DFT results

formula & space group & system & experiment & functional & remark & result \\
\hline
GaAl$_3$AsSb$_3$ & No. 8 & biaxial ε$_∥$ = -2%, (100) plane & - & PBE+D3(BJ) & - & reciprocal of the direction-averaged inverse hole effective mass 0.160 m_e \\
zinc-blende SnC & F-43m & - & - & PBEsol & - & reciprocal of the direction-averaged inverse hole effective mass 0.179 m_e; G$_{VRH}$ 88.24 GPa; E$_{Hill}$ 217.3 GPa; stiffness matrix element C11 210.0 GPa; stiffness matrix element C12 97.12 GPa \\
Tl$_9$Sb$_2$AsS$_9$ & No. 156 & biaxial ε$_∥$ = +2%, (11$\bar{2}$0) plane & - & PBE & doubtful & reciprocal of the direction-averaged inverse hole effective mass 1.483 m_e \\
lithium aluminum hydride (LiAlH$_4$) & No. 88 & uniaxial strain ∥ [001]: +2% & - & PBEsol & - & reciprocal of the direction-averaged inverse hole effective mass 6.771 m_e; E$_{strained}$ − E$_{unstrained}$ 0.404 meV atom⁻¹; stress along the uniaxial loading direction (positive for tension) 1.028 GPa \\
lead hafnium titanium sulfide (Pb$_2$HfTiS$_6$) & No. 25 & external pressure of 6 GPa & - & PBEsol & - & reciprocal of the direction-averaged inverse hole effective mass 0.605 m_e \\
Cs$_2$Pb$_2$Cl$_3$Br$_3$ & No. 47 & uniaxial strain ∥ [010]: +0.8% & - & PBEsol & - & reciprocal of the direction-averaged inverse hole effective mass 0.153 m_e; E$_{strained}$ − E$_{unstrained}$ 0.298 meV atom⁻¹; stress along the uniaxial loading direction (positive for tension) 0.401 GPa \\
MgGeO2 & Cmc21 & - & - & rev-vdW-DF2 & - & reciprocal of the direction-averaged inverse hole effective mass 0.976 m_e \\
3C-SiC & - & biaxial ε$_∥$ = -1.5%, (111) plane & unstrained SiC (3C, F-43m): hole mass = 0.45 m_e & PBE+D3 & - & reciprocal of the direction-averaged inverse hole effective mass 0.509 m_e; E$_{strained}$ − E$_{unstrained}$ 9.702 meV atom⁻¹; mean in-plane stress σ$_∥$ (positive = tensile) -9.369 GPa \\